DFT results

* Cu$_2$PbS$_4$Zn [No. 121]: DFT (r2SCAN) density 5.306 g/cm³, mean distance to the nearest neighbour 2.340 Å, lattice constant a 5.511 Å, lattice constant c 10.88 Å, mean distance from the Pb site to its 4 nearest neighbours 2.601 Å
* AlAsC$_2$Zr$_4$ [No. 187]: DFT-PBEsol elastic constant C33 244.7 GPa, elastic constant C44 108.6 GPa, Poisson's ratio (Hill average) 0.252, longitudinal speed of sound in a polycrystal 6.488 km/s, transverse speed of sound in a polycrystal 3.738 km/s, elastic Debye temperature 485.2 K
* AsC$_2$PTi$_4$ [No. 187], lattice parameters set to Ti$_4$C$_2$SbP values: DFT-PBEsol density of states within about 0.2 eV of the Fermi level 0.593 states/eV per atom
* Au$_2$PdSn$_4$ [No. 166]: hybrid DFT (HSE06) (remark: without LO-TO splitting) highest zone-center phonon frequency 174 cm-1
* Mg$_3$N$_2$ (magnesium nitride) [No. 194], +2% biaxial strain parallel to (0001): optB88-vdW energy relative to the unstrained cell 8.369 meV/atom, mean in-plane stress, positive in tension 4.833 GPa
* AlAs$_3$GaIn [No. 9]: hybrid DFT (HSE06) volume 25 Å³/atom
* Cu$_3$GeLa$_2$ [No. 25]: DFT-PBEsol formation energy -0.4 eV/atom
* ordered MgS$_{0.2}$Te$_{0.8}$ [No. 119]: PET-OMAD-S (machine-learned potential) formation energy -0.9 eV/atom